Simulation summary

DD-PBE0 on HSE06 geometries gives F on O's site next to Ti on Hf's site in HfZrO4 (Pc) (polar orthorhombic phase, Hf and Zr in alternate (001) planes, charge 0, spin 1/2, on the O site with 2 Hf and 1 Zr at a mean 2.11 Å, about C1 symmetry, nucleus: Zr with 7 O at 2.04 to 2.25 Å, 3.35 Å from the atom with the most spin) (remark: not checked against measurements) a quadrupole coupling eQVzz/h of ⁹¹Zr of 16.1 MHz.
PBEsol on HSE06 geometries predicts that a nearest-neighbor Vac_{O}–Ga_{Zr} pair in m-ZrO2 (charge +2, spin 1/2, on the O site with 3 Zr at a mean 2.09 Å, about C1 symmetry, nucleus: Zr with 6 O at 2.02 to 2.20 Å, 2.18 Å from the atom with the most spin) has a quadrupole coupling eQVzz/h of ⁹¹Zr of -74.2 MHz and a net spin on the atom (in its Voronoi cell) of -0.014 electrons.
HSE06 gives a nearest-neighbor Zr_{La}–Y_{La} pair in hexagonal La2O3 (P-3m1, No. 164) (charge 0, spin 1/2, about Cs symmetry, nucleus: Zr with 5 O at 2.06 to 2.13 Å, part of the defect and with the most spin) (remark: this charge is never the stable one; the sign means little, as η is near 1) a quadrupole coupling eQVzz/h of ⁹¹Zr of -49.3 MHz and a field-gradient asymmetry η of 0.96.
r²SCAN on HSE06 geometries predicts that a nearest-neighbor Zr_{Al}–Hf_{Al} pair in α-Al2O3 (charge -1, spin 1/2, about C1 symmetry, nucleus: Zr with 6 O at 2.08 to 2.23 Å, part of the defect and with the most spin) (remark: not checked against measurements) has a quadrupole coupling eQVzz/h of ⁹¹Zr of 32.1 MHz.
r²SCAN on HSE06 geometries predicts that a nearest-neighbor N_{O}–F_{O} pair in zircon-type ZrSiO4 (charge +1, spin 1/2, about Cs symmetry, nucleus: Zr with 6 O at 2.05 to 2.25 Å, 1 N at 2.30 Å and 1 F at 2.34 Å, 2.3 Å from the atom with the most spin) has a quadrupole coupling eQVzz/h of ⁹¹Zr of -43.7 MHz and a net spin on the atom (in its Voronoi cell) of -0.015 electrons.
r²SCAN on HSE06 geometries predicts that a nearest-neighbor O_{i}–Zr_{Si} pair in quartz (SiO2) (P3221, No. 154) (charge -1, spin 1/2, about C1 symmetry, nucleus: Zr with 5 O at 1.95 to 2.06 Å, part of the defect, 2.06 Å from the atom with the most spin) has a quadrupole coupling eQVzz/h of ⁹¹Zr of -36.1 MHz and a net spin on the atom (in its Voronoi cell) of -0.019 electrons.
DD-PBE0 on HSE06 geometries gives Zr on Hf's site next to Zr on Hf's site in monoclinic HfO2 (P21/c) (charge -1, spin 1/2, about C1 symmetry, nucleus: Zr with 7 O at 2.10 to 2.27 Å, part of the defect, 3.29 Å from the atom with the most spin) (remark: not checked against measurements) a quadrupole coupling eQVzz/h of ⁹¹Zr of -17.2 MHz.
PBEsol on HSE06 geometries gives Zr on Y's site in cubic Y2O3 (Ia-3) (charge 0, spin 1/2, on the Y site with 6 O at a mean 2.28 Å, about C3 symmetry, nucleus: Zr with 6 O at 2.17 to 2.25 Å, part of the defect and with the most spin) (remark: not checked against measurements) a quadrupole coupling eQVzz/h of ⁹¹Zr of -30.4 MHz.